Simulation summary

crystal  system  theory  Si-O bond length of the newly formed bond in the product [angstrom]
hydroxylated (-111) surface of monoclinic HfO2, bearing 2.3 terminal and 2.3 bridging OH groups per square nanometre  reaction O-H* + SiMe3(NEt2) → O-SiMe3* + HNEt2 (first ligand exchange), 1.31 nm² simulation cell  r2SCAN+rVV10  1.67